fragmentation of adsorbed CHCHCHCHCH into CHCHCHCH and CH adspecies on Al-terminated Ni2Al3(10-11) by harmonic transition-state theory on r²SCAN+rVV10//rev-vdW-DF2 (remark: the same calculation in rev-vdW-DF2 missed its lab check on barriers) => log10 of the forward rate constant in s⁻¹ at 200 °C 4.3, log10 of the forward rate constant in s⁻¹ at 300 °C 5.9, log10 of the forward rate constant in s⁻¹ at 400 °C 7.1, base-10 logarithm of the per-site reverse rate constant in s⁻¹ at 300 °C and unit coverages -1.4
reaction Ru(CH2CHCH2)2(cod)* → Ru(cyclo[CCH2CH2CHCHCH2CH2CH])(CH2CHCH2)2* + H* on Ru(0001) precovered with 7.5 NH per nm², 1.59 nm² cell, cod: 1,5-cyclooctadiene by harmonic transition-state theory on r²SCAN+rVV10//rev-vdW-DF2 (remark: the same calculation in rev-vdW-DF2 missed its lab check on clean surfaces' barriers; the layer has a lower arrangement that the search missed; may be too fast, as any rise to the separated fragments isn't counted) => log10 of the forward rate constant in s⁻¹ at 200 °C 2.2, log10 of the forward rate constant in s⁻¹ at 300 °C 4.1, log10 of the forward rate constant in s⁻¹ at 400 °C 5.4, common logarithm of the reaction probability per surface collision from the gas phase at 300 °C, layer blocking not included -4.1
elementary step H2O* + Cl* → HCl* + OH* on Rh(100) by harmonic transition-state theory on r²SCAN+rVV10//rev-vdW-DF2 (remark: the same calculation in rev-vdW-DF2 missed its lab check on barriers; only an estimate, as no saddle converged; a reactant or product has no intact minimum) => log10 k_fwd (s⁻¹ per site, unit coverages) at 200 °C -5.2, log10 k_fwd (s⁻¹ per site, unit coverages) at 300 °C -2.0, log10 k_fwd (s⁻¹ per site, unit coverages) at 400 °C 0.2
reaction Mo(C6H6)2* → Mo(cyclo[CCHCHCHCHCH])(C6H6)* + H* on Si-terminated tetragonal MoSi2(112) precovered with 1.2 C6H6 per nm², 1.65 nm² surface supercell by harmonic transition-state theory on rev-vdW-DF2 (remark: this method missed its lab check on clean surfaces' barriers; an adsorbed state may be short-lived; may be too fast, as any rise to the separated fragments isn't counted) => log10 of the forward rate constant in s⁻¹ at 200 °C 0.8, log10 of the forward rate constant in s⁻¹ at 300 °C 2.7, log10 of the forward rate constant in s⁻¹ at 400 °C 4.1
CF3C(O)CO* → CC(CF3)O* + O* on Ir(100) by harmonic transition-state theory on optB88-vdW//rev-vdW-DF2 (remark: the same calculation in rev-vdW-DF2 missed its lab check on barriers) => log10 of the forward rate constant in s⁻¹ at 200 °C 2.9, log10 of the forward rate constant in s⁻¹ at 300 °C 4.6, log10 of the forward rate constant in s⁻¹ at 400 °C 5.8, base-10 logarithm of the per-site reverse rate constant in s⁻¹ at 300 °C and unit coverages 4.8
AlH2(ads) → AlH(ads) + H(ads) on RuAl(110) with mixed Al/Ru termination by harmonic transition-state theory on RPBE//rev-vdW-DF2 => log10 of the forward rate constant in s⁻¹ at 200 °C 12.8, log10 of the forward rate constant in s⁻¹ at 300 °C 12.9, log10 of the forward rate constant in s⁻¹ at 400 °C 13.0, base-10 logarithm of the per-site reverse rate constant in s⁻¹ at 300 °C and unit coverages 13.0
the reaction NH3* + Cl* → NH2* + HCl* on Al-terminated NiAl(100) by harmonic transition-state theory on RPBE//rev-vdW-DF2 (remark: a lower minimum lies just before the saddle; a reactant or product has no intact minimum) => log10 k_fwd (s⁻¹ per site, unit coverages) at 200 °C -5.8, log10 k_fwd (s⁻¹ per site, unit coverages) at 300 °C -2.7, log10 k_fwd (s⁻¹ per site, unit coverages) at 400 °C -0.5
reaction MoCp2Cl2* + Al(CH3)3* → MoCp2Cl* + Al(CH3)3Cl* on Mo(110) by harmonic transition-state theory on optB88-vdW//rev-vdW-DF2 (remark: the same calculation in rev-vdW-DF2 missed its lab check on barriers; the barrier may be far too high, as the path may not begin at the reactant's lowest pose; only an estimate, as no saddle converged) => log10 k_fwd (s⁻¹ per site, unit coverages) at 200 °C 7.9, log10 k_fwd (s⁻¹ per site, unit coverages) at 300 °C 8.8, log10 k_fwd (s⁻¹ per site, unit coverages) at 400 °C 9.5
surface reaction Si2Cl6(a) → 2 SiCl3(a) on Si-terminated CoSi2 (111) precovered with 8.1 Cl per square nanometre, 1.12 nm² surface supercell by harmonic transition-state theory on optB88-vdW//rev-vdW-DF2 (remark: the same calculation in rev-vdW-DF2 missed its lab check on clean surfaces' barriers; the surface itself rearranges; the barrier may be too high, as the path starts above the reactants' lowest state; the layer rearranges into a higher form than its reference, and a lower one may exist; only an estimate, as no saddle converged; may be too fast, as any rise to the separated fragments isn't counted; further bonds break past the saddle) => log10 of the forward rate constant in s⁻¹ at 200 °C -50.7, log10 of the forward rate constant in s⁻¹ at 300 °C -39.8, log10 of the forward rate constant in s⁻¹ at 400 °C -32.1
reaction Cu(hfac)(vtms)* → Cu(hfac)* + vtms* on Al-terminated θ-CuAl2(001) precovered with 21.9 Cu per nm², 1.83 nm² cell, hfac: hexafluoroacetylacetonate, vtms: vinyltrimethylsilane, SiC5H12 by harmonic transition-state theory on rev-vdW-DF2 (remark: this method missed its lab check on clean surfaces' barriers; the surface itself rearranges; the layer rearranges into a lower form than its reference; it may split as it lands; counts from the reactant's rearranged layer; the layer is metastable; may be too fast, as any rise to the separated fragments isn't counted) => log10 of the forward rate constant in s⁻¹ at 200 °C 10.5, log10 of the forward rate constant in s⁻¹ at 300 °C 10.9, log10 of the forward rate constant in s⁻¹ at 400 °C 11.1